Calculated properties

Y3Au3Bi4 (space group I-43d) (temperature: 300, bands: hse06, carriers: holes, doping: 19) was studied in AMSET without the carriers' screening of phonons (r2SCAN's bands fitted to HSE06's, with spin-orbit coupling), where its mobility of holes at 300 K by AMSET equals 92 cm²/(V s), its mobility of holes at 300 K by AMSET along the second-best axis equals 92 cm²/(V s), its share of polar phonons in the pure crystal's scattering of holes at 300 K equals 88 %, its rate at which polar phonons scatter holes in the pure crystal at 300 K equals 15.6 per ps, its mobility with 10¹⁹ holes per cm³ at 300 K by AMSET equals 69 cm²/(V s) and its conductivity with 10¹⁹ holes per cm³ at 300 K by AMSET equals 111 S/cm.
Within DFT (r2SCAN), Ca4Nb2O9 (space group P3c1) is found to have a volume of 13 Å³/atom.
Gd7ScMo6O30 (space group R-3) was studied in r2SCAN+U, where its volume equals 12 Å³/atom.
Within DFT (r2SCAN), AuHg2 (space group I4/mcm) is found to have a density of 14.73 g/cm³, an energy above competing phases of 22 meV/atom, a cohesive energy of 1.44 eV/atom and a states at Fermi level of 0.27 per eV per atom.